Calculated properties

- Mg/Ti co-substituted wurtzite AlN with cation-site fractions of 8.33% Mg and 8.33% Ti, (0001) film, in-plane biaxial strain -2%, a single quasi-random Al40Mg4Ti4N48 configuration: r2SCAN+rVV10 (remark: not checked against measurements) lattice constant a 3.084 Å, lattice constant c 5.049 Å
- OH-terminated amorphous TiO2 (4.1 OH nm⁻²), reaction O-H* + Hf(NMe2)4 → O-Hf(NMe2)3* + HNMe2 (Hf(NMe2)4 = tetrakis(dimethylamido)hafnium) at a full inhibitor layer of aniline (bound by aniline + OH* → C6H6N* + H2O; 2.7 per nm²), cell footprint 1.46 nm²: rev-vdW-DF2//r2SCAN+rVV10 (remark: not checked against measurements; a surface atom is drawn up, over an unknown barrier; one patch of a glass that a learned potential made) reaction energy (from the separated reactants to the adsorbed products) -1.82 eV, reaction energy (from the separated reactants to the separated products) -0.46 eV